amorphous SiO2 with 4.1 OH per nm², band of the twist of CH2 bonded to two C (mixed with the rock of CH3 bonded to C; bend of CH bonded to two C and Ru; one mode per cell) at the reacting site before the step O-H* + O-Ru(EtCp)* → (O)2Ru* + EtCpH (earlier: Ru(EtCp)(dmpd) binds at O-H and loses dmpd as Hdmpd; dmpd = 2,4-dimethylpentadienyl), 1.5 nm² cell by r²SCAN+rVV10 (remark: one small patch, and a learned potential made the glass) -> participation of the named motion in the band 50 %